Relaxed structures from a DFT study of Ni substituting for Al at the coincidence interface of Al3Sc(111) with Ti(0001)

They can include metastable forms and reference structures, such as a clean host or a free molecule. Learned potentials proposed many of the starting structures, and made any amorphous part.

A periodic cell (Al53NiSc18Ti48), relaxed in r2SCAN with the first 24 atoms held:
120
Lattice="8.6688 5.0049 0 -8.6688 5.0049 0 -2.8896 1.6683 23.6332" pbc="T T T"
Ti -2.883 1.686 19.965
Ti -1.45 4.169 19.965
Ti -8.686 6.691 19.965
Ti -5.773 6.691 19.965
Ti -2.906 6.691 19.965
Ti 0.006 6.691 19.965
Ti 2.873 6.691 19.965
Ti -4.34 9.174 19.965
Ti 1.44 9.174 19.965
Ti -4.34 4.182 20.167
Ti 1.44 4.182 20.167
Ti -1.45 9.187 20.167
Al -2.848 3.321 22.355
Al -0.052 3.321 22.355
Al -10.119 5.904 22.355
Al -4.34 5.904 22.355
Al 1.44 5.904 22.355
Al -5.738 8.326 22.355
Al -2.941 8.326 22.355
Al 0.041 8.326 22.355
Al 2.838 8.326 22.355
Sc -7.229 5.851 22.47
Sc -1.45 5.851 22.47
Sc 4.329 5.851 22.47
Al 1.441 2.489 1.123
Al -8.659 5.021 1.129
Al -5.801 5.024 1.124
Al -2.877 5.024 1.13
Al -0.023 5.026 1.127
Al 2.905 5.026 1.124
Al 5.759 5.026 1.124
Sc -4.338 7.517 1.149
Al -1.447 7.497 1.128
Al 4.333 7.501 1.127
Sc -1.449 2.514 1.155
Sc 1.44 7.516 1.155
Al -1.447 0.842 3.519
Al -5.779 3.348 3.518
Al -2.881 3.348 3.531
Al -0.007 3.343 3.529
Al 2.896 3.341 3.514
Sc -7.228 5.847 3.497
Sc -1.44 5.845 3.516
Al -4.333 5.85 3.519
Al 1.442 5.856 3.528
Sc 4.333 5.853 3.497
Al -2.891 8.348 3.52
Al 0.001 8.34 3.531
Al -2.881 1.687 5.874
Al -0.009 1.685 5.882
Sc -4.325 4.188 5.898
Sc 1.459 4.173 5.862
Al 4.328 4.179 5.875
Al -5.78 6.69 5.877
Al -2.903 6.69 5.874
Al 2.879 6.687 5.881
Sc -1.446 9.175 5.899
Al 1.442 9.173 5.872
Al -1.394 4.216 5.978
Al -0.005 6.621 5.979
Sc -1.468 2.486 8.244
Al -2.818 5.014 8.25
Sc -4.348 7.527 8.233
Al -1.407 7.46 8.25
Sc 1.457 7.554 8.244
Al -4.338 2.542 8.258
Al 1.377 2.644 8.269
Al -5.75 5.023 8.258
Ni -0.007 5.02 8.307
Al 2.744 5.013 8.268
Al 5.787 4.988 8.258
Al -0.024 10.01 8.257
Sc 4.321 5.849 10.527
Sc -7.228 5.865 10.526
Al -2.943 3.378 10.647
Al 0.03 3.411 10.579
Al -4.335 5.809 10.644
Sc -1.439 5.849 10.55
Al 1.406 5.792 10.579
Al -2.853 8.374 10.642
Al -0.053 8.384 10.647
Al -5.738 3.379 10.651
Al 2.852 3.37 10.652
Al 7.217 5.8 10.653
Ti -1.442 2.523 12.819
Ti -4.341 7.521 12.849
Ti 1.436 7.508 12.816
Ti -4.342 2.527 13.04
Ti -8.683 5.015 13.043
Ti -5.78 5.013 13.036
Ti -2.905 5.013 13.044
Ti 0 5.014 13.031
Ti 2.868 5.017 13.028
Ti -7.236 7.534 13.027
Ti -1.451 7.535 13.041
Ti -2.889 10.02 13.038
Ti -2.864 1.701 15.257
Ti -1.449 4.155 15.257
Ti -8.698 6.707 15.257
Ti -5.766 6.703 15.259
Ti -2.919 6.704 15.264
Ti 0.02 6.704 15.257
Ti 2.857 6.701 15.256
Ti -4.343 9.166 15.258
Ti 1.441 9.153 15.256
Ti -4.342 4.19 15.373
Ti 1.441 4.186 15.366
Ti -1.453 9.193 15.374
Ti -1.452 2.512 17.628
Ti -4.342 7.518 17.628
Ti 1.438 7.518 17.628
Ti -4.342 2.543 17.742
Ti -5.761 5.001 17.743
Ti -2.921 5.001 17.743
Ti 0.019 5 17.74
Ti 2.857 5.001 17.741
Ti -7.232 7.549 17.741
Ti -1.452 7.548 17.744
Ti -2.872 10.006 17.743
Ti -0.031 10.006 17.741

A periodic cell (Al53NiSc18Ti48), relaxed in r2SCAN with the first 24 atoms held:
120
Lattice="8.6688 5.0049 0 -8.6688 5.0049 0 -2.8896 1.6683 23.6332" pbc="T T T"
Ti -2.883 1.686 19.965
Ti -1.45 4.169 19.965
Ti -8.686 6.691 19.965
Ti -5.773 6.691 19.965
Ti -2.906 6.691 19.965
Ti 0.006 6.691 19.965
Ti 2.873 6.691 19.965
Ti -4.34 9.174 19.965
Ti 1.44 9.174 19.965
Ti -4.34 4.182 20.167
Ti 1.44 4.182 20.167
Ti -1.45 9.187 20.167
Al -2.848 3.321 22.355
Al -0.052 3.321 22.355
Al -10.119 5.904 22.355
Al -4.34 5.904 22.355
Al 1.44 5.904 22.355
Al -5.738 8.326 22.355
Al -2.941 8.326 22.355
Al 0.041 8.326 22.355
Al 2.838 8.326 22.355
Sc -7.229 5.851 22.47
Sc -1.45 5.851 22.47
Sc 4.329 5.851 22.47
Al 1.44 2.492 1.124
Al -8.657 5.026 1.125
Al -5.801 5.026 1.125
Al -2.879 5.025 1.125
Al -0.022 5.026 1.124
Al 2.901 5.026 1.126
Al 5.758 5.026 1.125
Al -1.45 7.497 1.123
Al 4.329 7.496 1.123
Sc -1.45 2.513 1.152
Sc -4.339 7.518 1.151
Sc 1.44 7.518 1.152
Al -1.448 0.851 3.522
Al -5.787 3.345 3.522
Al -2.892 3.345 3.519
Al -0.008 3.346 3.522
Al 2.889 3.345 3.522
Sc 4.329 5.849 3.5
Sc -7.229 5.851 3.501
Al -4.339 5.853 3.52
Sc -1.45 5.85 3.494
Al 1.44 5.854 3.521
Al -2.896 8.351 3.52
Al -0.001 8.351 3.52
Al -2.884 1.683 5.88
Al -0.001 1.686 5.888
Al -7.225 4.173 5.881
Sc -4.338 4.178 5.899
Al -1.448 4.176 5.876
Sc 1.443 4.182 5.896
Al 4.332 4.181 5.887
Al -5.781 6.686 5.887
Al -2.897 6.688 5.876
Al 0.002 6.688 5.877
Al 2.883 6.679 5.889
Sc -1.444 9.191 5.899
Al 0.005 5.012 8.248
Sc -4.334 7.519 8.238
Al -4.338 2.525 8.271
Sc -1.436 2.522 8.256
Al 1.481 2.569 8.33
Al -8.678 5.015 8.271
Al -5.765 5.005 8.271
Al -2.915 5.007 8.269
Al 2.862 4.958 8.331
Al 5.795 5.009 8.271
Al -1.45 7.547 8.269
Sc 1.443 7.507 8.257
Sc -1.435 5.847 10.543
Al 0.156 3.393 10.646
Ni 2.844 3.372 10.605
Al 1.485 5.692 10.647
Sc 4.331 5.845 10.566
Sc -7.219 5.86 10.566
Al -5.724 3.385 10.66
Al -2.944 3.388 10.656
Al 7.221 5.787 10.66
Al -4.372 5.87 10.651
Al -2.925 8.377 10.651
Al -0.062 8.381 10.657
Ti -1.413 2.531 12.805
Ti 1.445 7.48 12.804
Ti -4.399 7.555 12.813
Ti -2.916 5.026 13.038
Ti 0 5.015 13.044
Ti 2.898 5.022 13.041
Ti -7.227 7.509 13.04
Ti -1.466 7.536 13.038
Ti -4.332 2.52 13.055
Ti -8.674 5.009 13.055
Ti -5.768 4.992 13.051
Ti -2.863 10.022 13.052
Ti -2.93 6.709 15.249
Ti -2.859 1.698 15.262
Ti -1.451 4.157 15.256
Ti -8.696 6.706 15.261
Ti -5.765 6.698 15.26
Ti 0.017 6.703 15.257
Ti 2.857 6.698 15.261
Ti -4.337 9.168 15.26
Ti 1.446 9.15 15.262
Ti -4.334 4.185 15.384
Ti 1.447 4.181 15.35
Ti -1.447 9.187 15.385
Ti -1.452 2.512 17.628
Ti -4.339 7.516 17.628
Ti 1.437 7.518 17.628
Ti -4.339 2.541 17.746
Ti -5.76 4.998 17.746
Ti -2.918 5.002 17.743
Ti 0.023 4.998 17.741
Ti 2.858 4.998 17.744
Ti -7.229 7.549 17.745
Ti -1.452 7.545 17.744
Ti -2.868 10.006 17.747
Ti -0.028 10.005 17.745

A slab (Al53NiSc18Ti48, net moment 13.1 μB), relaxed in r2SCAN with the first 24 atoms held:
120
Lattice="8.6688 5.0049 0 -8.6688 5.0049 0 0 0 34.34" pbc="T T F"
Ti -2.883 1.686 13.433
Ti -0.016 1.686 13.433
Ti 2.897 1.686 13.433
Ti -1.449 4.169 13.433
Ti 4.33 4.169 13.433
Ti -2.906 6.691 13.433
Ti 0.007 6.691 13.433
Ti 2.873 6.691 13.433
Ti 1.44 9.174 13.433
Ti -4.339 4.182 13.634
Ti 1.44 4.182 13.634
Ti 7.22 4.182 13.634
Al -1.449 0.899 15.823
Al -2.848 3.321 15.823
Al -0.051 3.321 15.823
Al 2.932 3.321 15.823
Al 5.728 3.321 15.823
Al -4.339 5.904 15.823
Al 1.44 5.904 15.823
Al 0.042 8.326 15.823
Al 2.839 8.326 15.823
Sc 1.44 0.845 15.938
Sc -1.449 5.85 15.938
Sc 4.33 5.85 15.938
Ti -0.008 0.006 6.525
Ti -4.338 2.517 6.525
Ti -1.448 2.511 6.497
Ti 1.441 2.517 6.524
Ti 4.331 2.511 6.496
Ti -5.778 5.011 6.525
Ti -2.897 5.011 6.524
Ti 0.001 5.012 6.524
Ti 2.882 5.011 6.524
Ti 5.78 5.011 6.525
Ti -1.448 7.522 6.524
Ti 1.441 7.516 6.497
Ti -2.891 1.679 8.726
Ti -0.005 1.679 8.725
Ti 2.888 1.68 8.725
Ti -7.228 4.178 8.726
Ti -1.448 4.178 8.725
Ti 4.331 4.178 8.725
Ti -2.895 6.684 8.725
Ti -0.002 6.684 8.725
Ti 2.884 6.684 8.725
Ti -4.338 4.181 8.771
Ti 1.441 4.181 8.771
Ti 7.22 4.181 8.771
Ti -1.448 2.512 11.129
Ti 4.331 2.512 11.129
Ti 1.441 7.517 11.129
Ti -4.338 2.548 11.215
Ti 1.442 2.548 11.215
Ti -5.752 4.996 11.216
Ti -2.924 4.996 11.216
Ti 0.028 4.996 11.216
Ti 2.855 4.996 11.215
Ti 5.807 4.996 11.216
Ti 8.634 4.996 11.215
Ti -1.448 7.553 11.215
Al -2.879 1.688 18.224
Al -0.023 1.69 18.221
Al 2.903 1.69 18.223
Al -1.45 4.158 18.218
Sc 1.442 4.182 18.246
Al 4.33 4.161 18.222
Al -2.913 6.696 18.223
Al 0.015 6.698 18.219
Al 2.869 6.697 18.221
Al 1.441 9.169 18.222
Sc -4.34 4.184 18.252
Sc 7.218 4.182 18.252
Al -0.005 0.015 20.612
Al -4.34 2.517 20.611
Sc -1.454 2.514 20.587
Al 1.441 2.519 20.612
Sc 4.333 2.513 20.601
Al -5.776 5.023 20.624
Al -2.902 5.017 20.62
Al 0.001 5.016 20.605
Al 2.886 5.018 20.611
Al 5.775 5.009 20.624
Al -1.453 7.53 20.62
Sc 1.439 7.526 20.587
Sc -1.436 5.847 22.935
Al -1.456 0.843 22.969
Sc 1.446 0.859 22.969
Al -5.783 3.36 22.971
Al -2.902 3.358 22.975
Al -0.013 3.354 22.967
Al 2.874 3.358 22.965
Sc 4.326 5.846 22.97
Al 1.435 5.859 22.966
Al -0.014 8.361 22.976
Al -4.293 5.895 23.068
Al -2.908 8.295 23.071
Al 0.027 1.694 25.349
Al 4.357 4.139 25.347
Al -7.236 4.232 25.346
Sc -4.364 4.168 25.325
Sc 1.419 4.201 25.294
Sc 7.224 4.221 25.326
Al -1.516 4.319 25.346
Al -5.725 6.691 25.346
Ni -2.928 6.713 25.327
Al -0.148 6.684 25.347
Al 2.891 6.66 25.348
Al 5.733 6.674 25.348
Sc -1.475 2.551 27.61
Sc 1.4 7.533 27.61
Sc 4.305 2.534 27.679
Al -2.889 5.117 27.662
Al -1.526 7.476 27.666
Al -0.001 0.069 27.791
Al 1.413 2.515 27.794
Al -5.844 5.044 27.799
Al -0.035 5.043 27.784
Al 2.878 5.05 27.788
Al 5.727 5.066 27.798
Al 4.289 7.497 27.793

A slab (Al53NiSc18Ti48, net moment 13.1 μB), relaxed in r2SCAN with the first 24 atoms held:
120
Lattice="8.6688 5.0049 0 -8.6688 5.0049 0 0 0 34.34" pbc="T T F"
Ti -2.883 1.686 13.433
Ti -0.016 1.686 13.433
Ti 2.897 1.686 13.433
Ti -1.449 4.169 13.433
Ti 4.33 4.169 13.433
Ti -2.906 6.691 13.433
Ti 0.007 6.691 13.433
Ti 2.873 6.691 13.433
Ti 1.44 9.174 13.433
Ti -4.339 4.182 13.634
Ti 1.44 4.182 13.634
Ti 7.22 4.182 13.634
Al -1.449 0.899 15.823
Al -2.848 3.321 15.823
Al -0.051 3.321 15.823
Al 2.932 3.321 15.823
Al 5.728 3.321 15.823
Al -4.339 5.904 15.823
Al 1.44 5.904 15.823
Al 0.042 8.326 15.823
Al 2.839 8.326 15.823
Sc 1.44 0.845 15.938
Sc -1.449 5.85 15.938
Sc 4.33 5.85 15.938
Ti -0.009 0.008 6.524
Ti -4.339 2.519 6.523
Ti -1.45 2.514 6.496
Ti 1.44 2.519 6.523
Ti 4.329 2.513 6.496
Ti -5.78 5.014 6.525
Ti -2.899 5.013 6.524
Ti -0.001 5.013 6.525
Ti 2.88 5.013 6.524
Ti 5.778 5.014 6.525
Ti -1.45 7.524 6.523
Ti 1.44 7.518 6.496
Ti -2.893 1.682 8.725
Ti -0.006 1.681 8.724
Ti 2.886 1.681 8.725
Ti -7.229 4.179 8.726
Ti -1.45 4.179 8.726
Ti 4.329 4.18 8.726
Ti -2.896 6.686 8.725
Ti -0.003 6.686 8.725
Ti 2.883 6.686 8.724
Ti -4.34 4.183 8.77
Ti 1.44 4.183 8.771
Ti 7.219 4.183 8.77
Ti -1.449 2.512 11.129
Ti 4.33 2.512 11.129
Ti 1.441 7.517 11.129
Ti -4.338 2.549 11.215
Ti 1.441 2.549 11.215
Ti -5.753 4.997 11.215
Ti -2.925 4.997 11.215
Ti 0.027 4.997 11.215
Ti 2.855 4.997 11.215
Ti 5.806 4.997 11.215
Ti 8.634 4.997 11.215
Ti -1.449 7.554 11.215
Al -2.879 1.692 18.222
Al -0.023 1.691 18.222
Al 2.901 1.692 18.222
Sc -4.341 4.183 18.25
Al -1.451 4.161 18.22
Al 4.328 4.161 18.22
Sc 7.218 4.185 18.249
Al -2.912 6.696 18.222
Al 0.011 6.697 18.221
Al 2.867 6.696 18.223
Al 1.438 9.166 18.221
Sc 1.439 4.183 18.255
Al -0.011 0.014 20.618
Al -4.342 2.524 20.618
Sc -1.451 2.52 20.59
Al 1.437 2.521 20.619
Sc 4.326 2.518 20.589
Al -5.786 5.019 20.616
Al -2.901 5.018 20.614
Al -0.005 5.02 20.618
Al 2.88 5.021 20.619
Al 5.773 5.022 20.616
Al -1.451 7.529 20.614
Sc 1.436 7.521 20.591
Sc 1.433 0.848 22.981
Al -1.453 0.851 22.979
Al -5.787 3.355 22.978
Al -2.895 3.356 22.98
Al -0.012 3.354 22.982
Al 2.886 3.352 22.984
Al 5.773 3.363 22.97
Al -4.349 5.851 22.969
Sc -1.457 5.861 22.97
Al 1.436 5.861 22.983
Sc 4.328 5.864 22.981
Al -0.007 8.357 22.981
Sc -4.345 4.197 25.326
Sc 1.435 4.19 25.338
Sc 7.209 4.188 25.328
Al -2.898 6.691 25.333
Al 0.009 1.663 25.37
Al 2.856 1.664 25.364
Al -7.239 4.21 25.385
Al -1.445 4.226 25.384
Al 4.334 4.226 25.364
Al -0.034 6.664 25.386
Al 2.911 6.689 25.37
Al 5.751 6.688 25.387
Ni -0.056 5.048 27.322
Sc -4.32 7.513 27.644
Sc -1.429 2.54 27.693
Al 1.452 2.495 27.744
Al 2.915 5.028 27.742
Al -2.776 5.056 27.732
Al -1.419 7.405 27.735
Sc 1.434 7.499 27.692
Al 0.02 0.021 27.846
Al -4.33 2.499 27.848
Al -5.81 5.031 27.832
Al 5.752 5.041 27.829
